DFT (r2SCAN) predicts that Ni on C's site in C (space group Fd-3m) (net spin 0 μB at charge +2 and 1 μB at charge +1) has a generalized coordinate change ΔQ, charge states +2/+1 of 0.92 amu^½ Å and a largest atomic displacement between the +2 and +1 charge states of 0.10 Å.
DFT-LDA gives wurtzite Al0.67Sc0.33N with Zn on 8.33% of the cation sites and Hf on 8.33% of the cation sites (stress-free, one quasi-random Al24Sc16Hf4Zn4N48 cell, single domain) (remark: not checked against measurements; functionals disagree widely) a piezoelectric stress coefficient e33 of 4.24 C/m2.